Calculated properties

Al3PAs2 (P3m1, #156), neutral Al vacancy defect (VAl) (site 1 of 6), 36-atom cell by DFT (PBE) (remark: doubtful: the moment doesn't fit the electron count, so bands are partly filled on this k-mesh) => net magnetic moment of the simulation cell (spin only) 1.494 μ_B, maximum local spin moment 0.192 μ_B
YSc2N3 (P-3m1, #164), (10-10) surface plane, 11.3 Å film by PET-MAD-S 1.6 (machine-learned potential) => surface energy per unit area 3.10 J m-2
CdMnSSe (R3m, #160) by DFT (PBEsol) (remark: not the ground state) => Fermi velocity averaged over the Fermi surface 3.233 10⁵ m/s, maximum local spin moment 4.160 μ_B
aluminium antimonide (I-4m2, #119), (100) surface plane, 5.5 Å film by DFT (PBE) => surface energy per unit area 0.22 J m-2
Re3MoS5Se3 (Pm, #6) by r²SCAN+rVV10 => DOS within ~0.4 eV of EF 0.340 states/eV per atom
B2 CaCd, (110) surface plane, 16.0 Å film by DFT (PBEsol) => computed energy gap 0.00 eV
MnFeB8 (P2/m, #10), (110) surface plane, 7.5 Å film by DFT (LDA) => DOS within ~0.2 eV of EF 0.334 states/eV per atom, spin polarization near the Fermi level -19.39 %, maximum local spin moment 0.530 μ_B
LuTlSe2 (R-3m), neutral Cu interstitial, 28-atom cell by DFT (r2SCAN) => largest displacement magnitude among host-lattice atoms 0.461 Å
HfZrNbN3 (P3m1, #156), (11-20) surface plane, 4.8 Å film by DFT (r2SCAN) => average nearest-neighbour interatomic distance 2.145 Å, distance between the top and bottom atomic planes of the slab 3.148 Å, minimum nearest-neighbour distance 2.098 Å
Fe2NiO3, (001) film, about 13 Å thick, with Co for the outermost Fe by DFT (PBEsol) => magnetic moment 1.48 μB per atom
HfZr2N3 (P-3m1, #164), F substituting for N (FN) (next to 6 Zr), 8.33% F by DFT (PBE) (remark: doubtful: the average over energy may be far from the value at the Fermi level itself, and can even change the other way) => DOS within ~0.4 eV of EF 0.338 states/eV per atom
InNbP2Br2 (Pm, #6), ultrathin sheet, 1 layer by SevenNet-0+D3(BJ) (machine-learned potential) => E_f -0.43 eV/atom
HfTiC (Cmmm, #65) by MACE-MPA-0 (machine-learned potential) => compression modulus 182 GPa
ZrSeTe (P3m1), sheet, 3 layers by DFT (LDA) => cleavage energy 0.30 J m-2
W2MoSi6 (C222, #21), (001) surface plane, 13.2 Å film by PET-OMat-S (machine-learned potential) => surface energy per unit area 1.64 J m-2
metallic silver, (0001) surface slab, about 10 Å thick, with Au for the outermost Ag by DFT (PBE) => E_vac − EF 4.96 eV
chalcopyrite magnesium germanium diphosphide, Li substituting for Mg (LiMg), 1 in 8 by DFT (PBE) (remark: doubtful: the moment doesn't fit the electron count, so bands are partly filled on this k-mesh) => net magnetic moment of the simulation cell (spin only) 0.626 μ_B, maximum local spin moment 0.044 μ_B
Cd2Al3CrS8 (R-3m, #166), neutral interstitial N (N_i), 28-atom cell by DFT (PBE) => net magnetic moment of the simulation cell (spin only) 5 μ_B, maximum local spin moment 2.623 μ_B
R8 elemental silicon by hybrid DFT (HSE06) => computed energy gap 0.23 eV; vs observed: Si (phase not stated): band gap 1.12 eV (indirect, intrinsic)
In2Ga2AlP5 (Cm, #8) by DFT (PBE) => computed maximum bandgap in the neighbourhood of the Fermi energy 0.982 eV, computed HOMO-LUMO gap 0.982 eV
Zn2SSe (R3m, #160), (11-20) surface plane, 4.0 Å film by HSE06@PBE => computed Eg^dir 3.648 eV
GeSi5N8 (R-3m, #166), C substituting for N (CN) (next to 4 Si), 1 in 16 by hybrid DFT (HSE06) (remark: doubtful: the moment doesn't fit the electron count, so bands are partly filled on this k-mesh) => computed maximum bandgap in the neighbourhood of the Fermi energy 1.776 eV, computed HOMO-LUMO gap 0.000 eV, net magnetic moment of the simulation cell (spin only) 0.778 μ_B, maximum local spin moment 0.277 μ_B
In4TeSSe2 (Cm, #8) by PBE+D3(BJ) => length of lattice vector a 16.89 Å, lattice parameter b 4.082 Å, unit cell dimension c 7.030 Å, ρ 5.361 g cm⁻³, average nearest-neighbour interatomic distance 2.643 Å, conventional unit-cell parameter β 96.85 °
ZrTiSi4 (P21/m, #11), Sc substituting for Zr (ScZr), 1 in 4 by DFT (PBE) => length of lattice vector a 7.258 Å, lattice parameter b 3.618 Å, unit cell dimension c 7.351 Å, mean dopant-site bond length (CN = 10) 2.788 Å, change in cell volume per atom -0.114 %
Ba3SrAg8As8 (I4/mmm, #139) by DFT (r2SCAN) => DOS within ~0.4 eV of EF 0.306 states/eV per atom
nickel monosilicide (Pmmn, #59) by DFT (LDA) => DOS within ~0.2 eV of EF 0.278 states/eV per atom, Fermi velocity averaged over the Fermi surface 5.886 10⁵ m/s
Mg3Ag2Te4 (P-43m, #215), Bi substituting for Te (BiTe), 1 in 16 by DFT (PBEsol) => length of lattice vector a 6.482 Å, mean dopant-site bond length (CN = 5) 2.861 Å, change in cell volume per atom 0.142 %
In2AlP2As (P3m1, #156), (11-20) surface plane, 8.3 Å film by PW91 => electron affinity (EA) 3.83 eV
Ga4Al3PAs6 (R3m, #160) by LAK => computed maximum bandgap in the neighbourhood of the Fermi energy 1.652 eV, computed HOMO-LUMO gap 1.652 eV
B2 ScRu (Pm-3m, #221), (110) surface plane, 6.8 Å film by MACE-MPA-0 (machine-learned potential) => surface energy per unit area 1.88 J m-2
Hf3ZrS4Se4 (P3m1, #156), ultrathin sheet, 1 layer by DFT (PBE) => electron affinity (EA) 5.13 eV
B2AsSb (P3m1), (11-20) surface, 3.6 Å film by HSEsol => valence band maximum below the vacuum level 5.77 eV